DFT results

Ru_{i} diffusion in HfN (Fm-3m, no. 225) was studied in RPBE on r2SCAN geometries (remark: not checked against measurements), where its ΔE (true interstitial − most stable form, on a host atom's site) equals 0.17 eV.
Ta_{i} diffusion in W2N (I4_1/amd, no. 141) was studied in optB86b-vdW on r2SCAN geometries (remark: not checked against measurements; the host's order may not be its lowest), where its ΔE (true interstitial − most stable form, on a host atom's site) equals 1.10 eV.
Within RPBE on r2SCAN geometries, Ta_{i} diffusion in Mo2N (I4_1/amd, no. 141) (remark: not checked against measurements; the host's order may not be its lowest; the perfect host can distort, which makes this less sure; the ideal crystal is unstable in this method; the whole cell distorts, so it may depend on the cell's size; a lower, rearranged form of the interstitial may be missing) is found to have a ΔE (true interstitial − most stable form, on a host atom's site) of 0.61 eV.